compound, symmetry, method, heat of formation [eV/atom]
Cu4WSe5, C2221, r²SCAN+rVV10, -0.25